1. amorphous Ga-Zn oxide (Ga:Zn = 1:5), Zn atom (bonded to 4 O; 3.98 Å from the defect) at an O vacancy holding two H (charge 0; as two H on metals; the missing O was bonded to 1 Ga and 3 Zn; nearest metals Zn at 1.6 Å, Ga at 2.0 Å, Zn at 2.2 Å, Zn at 2.3 Å and Ga at 3.3 Å): HSE06 on r2SCAN geometries (remark: such values missed their lab check; a learned potential made the glass) quadrupole coupling C_Q of ⁶⁷Zn 27.4 MHz